{"formula": "Mo(110), with half a layer of O in threefold hollows (2×1)", "case": "one impact of a neutral 35 eV Ar atom, incident along the normal, on a line that passes 0.97 Å from Mo 0.1 Å below the top and 1.70 Å from Mo at the top, slab at 0 K", "xc": "r2SCAN molecular dynamics", "remark": "one trajectory, not a mean", "largest depth attained by Ar along the inward normal from the uppermost host atom (negative above it) [Å]": -0.68, "minimum projectile–Mo distance along the trajectory [Å]": 1.57, "minimum projectile–O distance along the trajectory [Å]": 2.48, "maximum recoil energy Er,max of Mo slab atoms [eV]": 10.86, "maximum recoil energy Er,max of O slab atoms [eV]": 0.42}
{"formula": "AlN(0001) with NH2 on three in four of the top Al atoms and NH3 on the rest", "case": "one impact of a neutral 25 eV Ar atom, normal incidence at 0 K, aimed 0.1 Å off the highest Al, the path missing an H 0.6 Å above the top by 0.75 Å and a second H 0.5 Å above the top by 0.90 Å", "xc": "r2SCAN molecular dynamics", "remark": "one trajectory, not a mean", "largest depth attained by Ar along the inward normal from the uppermost host atom (negative above it) [Å]": -0.23, "minimum projectile–Al distance along the trajectory [Å]": 3.10, "minimum projectile–H distance along the trajectory [Å]": 1.71, "minimum projectile–N distance along the trajectory [Å]": 1.76}
{"formula": "Si(100)-(2×1), with one F on each dimer atom", "case": "one impact of a neutral 50 eV Ar atom, incident along the normal, on a line that passes 1.28 Å from F 1.5 Å above the top and 1.26 Å from Si at the top, slab at 0 K", "xc": "r2SCAN molecular dynamics", "remark": "one trajectory, not a mean", "largest depth attained by Ar along the inward normal from the uppermost host atom (negative above it) [Å]": 1.83, "minimum projectile–F distance along the trajectory [Å]": 1.63, "minimum projectile–Si distance along the trajectory [Å]": 1.55, "maximum recoil energy Er,max of Si slab atoms [eV]": 12.17, "maximum recoil energy Er,max of F slab atoms [eV]": 8.57}
{"formula": "fluorinated monoclinic HfO2(-111), with 18.3 F per nm²", "case": "one impact of a neutral 50 eV Ar atom, incident at 75° from the normal, on a line that passes 0.66 Å from F 1.8 Å above the top and 1.29 Å from F 1.0 Å above the top, slab at 0 K", "xc": "r2SCAN molecular dynamics", "remark": "one trajectory, not a mean", "largest depth attained by Ar along the inward normal from the uppermost host atom (negative above it) [Å]": -2.83, "minimum projectile–F distance along the trajectory [Å]": 1.49, "minimum projectile–Hf distance along the trajectory [Å]": 2.89, "maximum recoil energy Er,max of O slab atoms [eV]": 1.98, "maximum recoil energy Er,max of Hf slab atoms [eV]": 0.74, "maximum recoil energy Er,max of F slab atoms [eV]": 16.18}
{"formula": "clean MgO(100)", "case": "one impact of a neutral 35 eV Ar atom, incident along the normal, aimed at a point 0.1 Å from the highest Mg atom, on a line that passes 0.10 Å from Mg at the top and 0.09 Å from O 2.1 Å below the top, slab at 0 K", "xc": "r2SCAN molecular dynamics", "remark": "one trajectory, not a mean", "largest depth attained by Ar along the inward normal from the uppermost host atom (negative above it) [Å]": -0.81, "minimum projectile–Mg distance along the trajectory [Å]": 1.43, "minimum projectile–O distance along the trajectory [Å]": 2.26}
{"formula": "(0001) surface of α-quartz SiO2 bearing 9.7 geminal silanols per nm²", "case": "one impact of a neutral 25 eV Ar atom, incident along the normal, aimed at a point 0.1 Å from the highest Si atom, on a line that passes 1.36 Å from O at the top and 1.42 Å from O 0.2 Å below the top, slab at 0 K", "xc": "r2SCAN molecular dynamics", "remark": "one trajectory, not a mean", "largest depth attained by Ar along the inward normal from the uppermost host atom (negative above it) [Å]": -0.35, "minimum projectile–H distance along the trajectory [Å]": 2.35, "minimum projectile–O distance along the trajectory [Å]": 1.88, "minimum projectile–Si distance along the trajectory [Å]": 1.62}
{"formula": "clean (110) surface of tungsten", "case": "one impact of a neutral 50 eV Ar atom, 0 K slab, normal-incidence trajectory whose line lies 1.57 Å and 1.69 Å from two W atoms at the top", "xc": "RPBE molecular dynamics", "remark": "not checked against measurements; one trajectory, not a mean", "largest depth attained by Ar along the inward normal from the uppermost host atom (negative above it) [Å]": 0.84, "highest recoil energy among substrate atoms [eV]": 14.03}